Simulation summary

1. a-HfO₂ with an OH site density of 6.7 sites/nm², HfCl4 adsorbed on a full inhibitor layer of CF3C2H4SH (bound by CF3C2H4SH + OH* → C3H4SF3* + H2O; 3.3 per nm²), less one molecule per cell,, 1.19 nm² periodic slab, gas held at 10 Pa: transition-state theory on optB88-vdW//r²SCAN+rVV10 (remark: not checked against measurements; one patch of a glass that a learned potential made; with estimated vibrations) log10 of the equilibrium fractional coverage by the intact molecule, ignoring reactions (250 °C) 0.0
2. a-SiO₂ in the dried state (surface concentration of free OH: 1.4/nm²) with Si sites that are strained and exposed, bis(ethylcyclopentadienyl)ruthenium adsorbed on a full inhibitor layer of aniline (bound by aniline → C6H6N* + H*; 1.4 per nm²), 1.45 nm² periodic slab, gas held at 10 Pa: transition-state theory on r²SCAN+rVV10 (remark: not checked against measurements; one patch of a glass that a learned potential made; the slab has a lower form; with estimated vibrations) log10 of the equilibrium fractional coverage by the intact molecule, ignoring reactions (250 °C) -5.9
3. bare Cu(100), RuO4 adsorbed, 1.01 nm² cell, gas at 10 Pa: transition-state theory on optB88-vdW//r²SCAN+rVV10 (remark: not checked against measurements) log10 of the equilibrium fractional coverage by the intact molecule, ignoring reactions (250 °C) 0.0
4. bare TiN(100), SiH3(NSi2H6) adsorbed on a full inhibitor layer of aniline (bound by aniline → C6H6N* + ½ H2; 4.5 per nm²), 1.78 nm² cell, gas at 10 Pa: transition-state theory on r²SCAN+rVV10 (remark: not checked against measurements; its electronic state is in doubt; with estimated vibrations) log10 of the equilibrium fractional coverage by the intact molecule, ignoring reactions (250 °C) -9.6
5. bare tungsten(110), HfI4 adsorbed on a full inhibitor layer of pyridine (bound by pyridine → C5H4N* + ½ H2; 4.7 per nm²), less one molecule per cell,, 1.48 nm² periodic slab, gas held at 10 Pa: transition-state theory on r²SCAN+rVV10 (remark: not checked against measurements; it binds more strongly between the inhibitors; with estimated vibrations) log10 of the equilibrium fractional coverage by the intact molecule, ignoring reactions (250 °C) -3.7
6. amorphous Si3N4 with 4.3 NH2 and 4.3 NH per nm², triisobutylaluminium adsorbed, 2.33 nm² cell, gas at 10 Pa: transition-state theory on r²SCAN+rVV10 (remark: not checked against measurements; one patch of a glass that a learned potential made; the slab has a lower form) log10 of the equilibrium fractional coverage by the intact molecule, ignoring reactions (250 °C) 0.0